formula, symmetry, method, mean distance between the zinc site and the 2 closest atoms [angstrom]
C12H16ZnN2S8, C2/m, rVV10, 2.112
Zn3Bi2S2Cl8, C2/m, r²SCAN+D3(BJ), 2.259